* gaseous NbF3(NCO), name: trifluoro(isocyanato)niobium: ωB97M-V//ωB97X-D3(BJ) (remark: not checked against measurements) adiabatic ionization energy 7.79 eV
* Σ9 (110) twist grain boundary in fcc Cu: r²SCAN (remark: this method missed its lab check) grain boundary energy 1.054 J/m², excess volume per area 0.23 Å
* a shorted capacitor of polar (Pca21) Hf0.5Zr0.5O2 (001) between Ti-ended TiN(111) electrodes, 8 cation planes thick, ordered alloy, rock-salt TiN strained to fit the film, abrupt single-domain model, polarization counted from cubic fluorite, with 1/2 N added for each outermost cation at its top interface, polarized away from the top interface: LDA on r²SCAN+rVV10 geometries (remark: not checked against measurements; the film became distorted at an interface; the reference film became distorted at an interface; includes any change in the interface's reconstruction) energy change from the stoichiometric interface (relative to N2 at 0 K, uncorrected) -3.88 eV per N added
* clean (110) surface of tungsten, reaction HfCp(NMe2)3 → Hf(C5H5)(NMe2)2* + NMe2* (HfCp(NMe2)3 = (cyclopentadienyl)tris(dimethylamido)hafnium) at a full inhibitor layer of butanal (bound by butanal → C4H7O* + ½ H2; 4.0 per nm²), 1.48 nm² supercell, gas pressure 10 Pa: transition-state theory on rev-vdW-DF2//r²SCAN+rVV10 (remark: not checked against measurements; from a constrained structure, not a true saddle; the final products' energy is unknown; the inhibitors move aside, over an unknown barrier; with estimated vibrations) log10 of the net rate per site in s⁻¹, ignoring competing reactions (150 °C) -46.3, log10 of the net rate per site in s⁻¹, ignoring competing reactions (250 °C) -38.8, log10 of the net rate per site in s⁻¹, ignoring competing reactions (350 °C) -33.7
* O⁻ production by DEA to gas-phase PtOF2 with PtF2 as the neutral fragment: CCSD(T)//ωB97X-D3(BJ) (remark: not checked against measurements) thermochemical threshold energy at 0 K 1.03 eV
* loss of one F atom from adsorbed Al(C2H5)3F to the surface, forming Al(C2H5)3* and F*, on Al-terminated RuAl(100): harmonic transition-state theory on rev-vdW-DF2 (remark: this method missed its lab check on barriers; only an estimate, as no saddle converged) log10 of the forward rate constant in s⁻¹ (200 °C) 5.3, log10 of the forward rate constant in s⁻¹ (300 °C) 6.2, log10 of the forward rate constant in s⁻¹ (400 °C) 6.8, log10 of the backward rate constant in s⁻¹ (300 °C, per site at unit coverages) 8.0
* t-phase ZrO2 (space group P42/nmc) with 12.5 cation% La and 12.5 cation% Nb, zero stress, one Zr24La4Nb4O64 special quasirandom structure (SQS): r²SCAN+rVV10 (remark: the tetragonal cell is distorted, and is tetragonal only on average) density 6.140 g/cm³, effective polar phonon frequency 242 cm-1
* w-AlN, Ni_i migration, path: the lowest for long-range travel within one plane, charge 0: r²SCAN (remark: not checked against measurements) migration barrier 0.95 eV, migration volume (positive if pressure raises the barrier) 1.1 Å³, slope of the migration barrier with tensile biaxial strain in the (001) plane -2 meV/%, slope of the migration barrier with tensile strain under uniaxial stress along [100] (minimum over orientations) -26 meV/%, slope of the migration barrier with tensile strain under uniaxial stress along [100] (maximum over orientations) 17 meV/%
* amorphous multicomponent oxide with In, Ga and Zn cations in a mole ratio of 3:2:1, In atom (neighbours O at 2.15, 2.15, 2.15 and 2.31 Å; H at 2.19 Å; nearest metal Ga at 2.89 Å; 1.83 Å from the defect) at an O vacancy holding one H (charge 0; as H on metal; the missing O was bonded to 1 In, 2 Ga and 1 Zn; nearest metals In at 1.8 Å, Ga at 2.0 Å, Zn at 2.2 Å, Ga at 2.5 Å and Ga at 3.5 Å): r²SCAN (remark: not checked against measurements; a learned potential made the glass; it may ionize in a larger cell; this method's Ga and In couplings were 30 to 70% too small in two measured radicals; the isotropic part lacks core polarization; this form is never the stable one in HSE06) isotropic ¹¹⁵In hyperfine coupling 1286 MHz, principal ¹¹⁵In hyperfine value (smallest in size) 1239 MHz, principal ¹¹⁵In hyperfine value (middle in size) 1245 MHz, principal ¹¹⁵In hyperfine value (largest in size) 1373 MHz
* 2H-MoTe2 [P63/mmc], Zr_Mo center, atoms exchanged with reservoirs of the pure elements: HSE06 (remark: a hybrid suits this metal reservoir poorly; not checked against measurements) formation energy with Fermi level in mid gap -1.45 eV, most stable charge with Fermi level in mid gap -1 e, formation energy with Fermi level at valence band top (charge 0) -1.14 eV, formation energy with Fermi level at valence band top (charge -1) -0.84 eV, formation energy with Fermi level at valence band top (charge -2) -0.19 eV
* aqueous-phase scission of the silicon–germanium bond in SiH2(OH)-GeH3 (a molecular model for SiGe) by the OH⁻ ion, 3 additional explicit H₂O, etchant at 1 mol L⁻¹, associative reaction path: DLPNO-CCSD(T)/CBS//B3LYP-D4 plus ωB97M-V/SMD solvation (remark: this method missed its lab check) Gibbs energy of the reactant complex relative to the separated reactants (25 °C) -19.0 kJ/mol, Gibbs energy of the first transition state relative to the separated reactants (Si-O forms, 25 °C) 49.9 kJ/mol, Gibbs energy of the first intermediate relative to the separated reactants (adduct, 25 °C) 3.8 kJ/mol, Gibbs energy of the second intermediate relative to the separated reactants (with the bond broken and a new group on the center, 25 °C) -32.9 kJ/mol, Gibbs energy of the third transition state relative to the separated reactants (H transfer, 25 °C) -14.4 kJ/mol, Gibbs energy of the product complex relative to the separated reactants (25 °C) -91.2 kJ/mol
* CO2* → CO* + O* on Mo(111): r²SCAN+rVV10//rev-vdW-DF2 (remark: not checked against measurements) reaction energy (each species adsorbed separately) -0.58 eV
* surface-hydroxylated m-ZrO2(-111) (4.5 OH_br/nm²), O atom (bonded to C, and to Zr of the surface; accepting an H bond from O) of intact adsorbed HCOOH, coverage = 0.75/nm2: r²SCAN on r²SCAN+rVV10 geometries (remark: at best metastable, as a reacted form is lower; a bond of the surface opens) Bader charge of O (ground state) -1.24 e, Bader charge of O (with the core hole, counting its charge) -0.72 e, adsorbate's gain of Bader electrons with the core hole (which overstates the charge transfer) 0.35
* NiAl(110) (clean surface), Ga atom (in Cl2Ga; bonded to 2 Cl, and to 2 Ni of the surface) of reacted GaCl3 (split into Cl2Ga (on Al and Ni) and Cl (on Al and Ni)), coverage = 1.08/nm2: r²SCAN ΔSCF on r²SCAN+rVV10 geometries (remark: its lab check passed, but had no case like this; its calibration, in a metal, may not carry over; other products may be lower) core-level Ga 2p3/2 binding energy (from the Fermi level, calibrated to one measured line) 1117.20 eV
* cluster of 2 Rh atoms on the clean (100) surface of distorted cubic TaN, most stable of the structures adsorbed flat: PBEsol (remark: a soft, vacancy-free slab, unlike the real crystal) shortest Rh-Rh distance within the cluster 2.71 Å, shortest distance to a surface N atom 1.93 Å, net Bader charge on the cluster -0.80 e, net Hirshfeld spin moment on the cluster 0.0 μB, adhesion energy against the free cluster frozen in this shape (positive if bound) 8.30 eV
* fluorinated α-Al2O3(1-102), with 8.2 terminal F and 8.2 bridging F per nm², etch step *AlF3 + *O + HF(g) + HF(g) → *AlF3-F + *O-H + HF(g) (HF splitting its H-F bond over AlF3 and O, with a second HF as the proton's relay), 1.22 nm^2 surface supercell: RPBE//r²SCAN+rVV10 (remark: not checked against measurements; the surface is metastable, as it has a lower form) reaction energy (from the separated reactants to the separated products) -0.78 eV
* 2H-MoS2 [P63/mmc], (N_S + F_S) complex, 2H polytype, at the measured lattice, charge 0, atom: N with 3 Mo at 1.97 to 1.98 Å and 1 F at 2.41 Å, part of the defect: r²SCAN ΔSCF (remark: such values missed their lab check) core-level N 1s binding-energy shift (relative to N on S's site at charge -1) 0.74 eV, initial-state part of the N 1s shift (relative to N on S's site at charge -1) 0.67 eV, final-state (screening) part of the N 1s shift (relative to N on S's site at charge -1) 0.07 eV
* free pair of neutral carbon and vanadium atoms, lowest electronic state found, unrestricted calculation: scalar-relativistic r²SCAN expectation value of S² (0.1 Å apart) 0.75, expectation value of S² (0.125 Å apart) 0.75, expectation value of S² (0.15 Å apart) 0.75, expectation value of S² (0.2 Å apart) 0.75, expectation value of S² (0.25 Å apart) 0.75, expectation value of S² (0.3 Å apart) 0.75
* clean (2 × 1) Si(001) surface, band of the Si-H stretch of SiH3 bonded to C (the higher in wavenumber of 2 such; one mode per cell) at the reacting site after the step SiH4(g) → SiH3* + H* (at the two atoms of one dimer (bare Si and bare C)), supercell cross-section 2.4 nm²: r²SCAN+rVV10 (remark: the structure has an imaginary mode, so may not be a minimum; the product may have lower forms) harmonic wavenumber 2229 cm-1, anharmonic wavenumber (Morse estimate) 2152 cm-1, harmonic wavenumber with D in place of H 1607 cm-1
* Ta4N3 [I4/mmm], Ru on N's site, an ordered alloy, the lowest of the inequivalent sites, rich limits set by the pure elements or spontaneous vacancies, ignoring other compounds: PBEsol on r²SCAN geometries (remark: not checked against measurements) solution energy (Ta-rich, Ru from bulk Ru) 5.86 eV, solution energy (N-rich, Ru from bulk Ru) 7.21 eV
* Si2H6 adsorbed on Si-terminated TaSi2(10-12): RPBE//rev-vdW-DF2 (remark: the same calculation in rev-vdW-DF2 missed its lab check; an adsorbate has partly split) adsorption energy (negative if bound) -0.44 eV, formation energy (against SiH4(g) and H2(g)) -0.32 eV
* monoclinic HfO2 [P21/c], (V_Hf + Nb_Hf) complex, lowest-energy structure on the migration pathway: r²SCAN (remark: a rival form or path lies close; not checked against measurements) lowest principal value of the elastic dipole (positive if it expands the crystal) (charge -3, Fermi level at the valence band top) -0.1 eV, middle principal value of the elastic dipole (positive if it expands the crystal) (charge -3, Fermi level at the valence band top) 0.8 eV, highest principal value of the elastic dipole (positive if it expands the crystal) (charge -3, Fermi level at the valence band top) 14.7 eV
* Si0.5Ge0.5(100)-2×1 with one H per dimer atom, post-replacement of 1.6 H/nm² with I, reaction H(surface) + 1/2 I2(g) → I(surface) + 1/2 H2(g), 1.23 nm^2 surface supercell: RPBE//r²SCAN+rVV10 (remark: r2SCAN+rVV10 missed its lab check on metals; one random arrangement of the alloy) mean reaction energy (from zero up to this coverage) -0.80 eV
* atomic H adsorbed on GaN(0001), with OH on three in four of the top Ga atoms and H2O on the rest, coverage 0.95 per nm²: r²SCAN+rVV10 (remark: a self-trapped state could be lower; the gap nearly closes, so it's sensitive to the cell and method; distant slab atoms move, so it may depend on the cell's size; the slab has an unscreened polarization field; the surface is metastable, as it has a lower form) shortest bond from adsorbate H to surface O 1.02 Å
* 4H-SiC(1-100) with an overlayer of SiO2, O atom (bonded to 2 Si at 1.65 Å with an angle of 116°; 3.9 Å from the defect's centre; 4.2 Å into the amorphous SiO2 from the interface) at a Si dangling bond (backed by three C) with added F (charge 0; 0.5 Å into the amorphous SiO2 from the interface) in a stack: r²SCAN ΔSCF on HSE06 geometries (remark: atoms' shifts narrowly missed their lab check; one small model of the interface) core-level O 1s binding-energy shift (relative to the mean line inside the amorphous SiO2 without the defect) -0.22 eV
* amorphous multicomponent oxide with In, Ga and Zn cations in a mole ratio of 2:1:1, Zn atom (neighbours O at 1.89, 1.90, 1.95 and 1.98 Å; nearest metal Zn at 2.70 Å; 2.35 Å from the defect) at an O vacancy (charge +2; the missing O was bonded to 2 In and 1 Zn; nearest metals In at 2.2 Å, Zn at 2.4 Å, In at 2.4 Å, In at 3.1 Å and Zn at 3.2 Å): LAK on r²SCAN geometries (remark: such values missed their lab check; a learned potential made the glass) quadrupole coupling C_Q of ⁶⁷Zn -18.5 MHz, field-gradient asymmetry η 0.72
* NMe3 adsorbed on TiN(111), with a full layer of O in the places of the next N, and H on one O in three, intact molecule, surface coverage 1.08 nm^-2: r²SCAN+rVV10 (remark: an idealized termination) shortest bond from adsorbate N to surface H 1.16 Å, shortest hydrogen bond (N-H···O, from the adsorbate's H to the acceptor) 1.31 Å, largest change in C-N bond length on adsorption 0.024 Å, largest change in C-H bond length on adsorption -0.013 Å
* HF on β-Si3N4(0001) with surface coverages of 6.0 NH2/nm² and 6.0 NH/nm², intact molecule, surface coverage 0.67 nm^-2: CCSD(T)-corrected RPA+rSE//r²SCAN+rVV10 (remark: not checked against measurements) adsorption energy (negative if bound) -0.63 eV
* amorphous SiO2 with 4.1 OH per nm², O atom (in a molecule with no bond to the surface; bonded to C and Si; accepting an H bond from O) of intact adsorbed SiMe3(OEt), coverage 0.69 per nm²: r²SCAN on r²SCAN+rVV10 geometries (remark: one small patch, and a learned potential made the glass; the surface is metastable, as it has a lower form) Bader charge of O (ground state) -1.39 e, Bader charge of O (with the core hole, counting its charge) -0.80 e, adsorbate's gain of Bader electrons with the core hole (which overstates the charge transfer) 0.08
* free pair of neutral copper and rubidium atoms, lowest-energy electronic solution found, head-on encounter, energy as ECM: scalar-relativistic ωB97M-V (remark: not checked against measurements) distance of closest approach (at 1 eV) 1.970 Å, distance of closest approach (at 3 eV) 1.796 Å, distance of closest approach (at 10 eV) 1.542 Å, distance of closest approach (at 30 eV) 1.295 Å, distance of closest approach (at 100 eV) 1.025 Å, distance of closest approach (at 300 eV) 0.806 Å
* orthorhombic Hf0.5Zr0.5O2(100)/amorphous SiO2 stack, model's only Si atom bonded to five O in the amorphous SiO2 in a stack: PBEsol on HSE06 geometries (remark: atoms' shifts narrowly missed their lab check; one small model of the interface; the alloy is an ordered stand-in; the frozen core made Si's shifts 12% too large in test molecules) initial-state Si 2p binding-energy shift (relative to the mean line inside the amorphous SiO2) -0.16 eV
* ruthenium interstitial in amorphous AlN, electron chemical potential at midgap: r²SCAN (remark: not checked against measurements; a learned potential made the glass) most stable charge state 0.00 e